When Ir on In's site in bixbyite In2O3 in Ia-3 (charge +2, spin 1, on the In site with 6 O at a mean 2.18 Å, about Ci symmetry, nucleus: In with 6 O at 2.10 to 2.41 Å, 3.39 Å from the atom with the most spin, mean of 2 alike) is calculated with DFT-HSE06, the quadrupole coupling eQVzz/h of ¹¹⁵In is 226 MHz, the field-gradient asymmetry η is 0.68, the net spin on the atom (in its Voronoi cell) is 0.009 electrons, the net s spin on the atom (in its PAW sphere) is 0.003 electrons, the net p spin on the atom (in its PAW sphere) is 0.005 electrons and the net d spin on the atom (in its PAW sphere) is 0.003 electrons.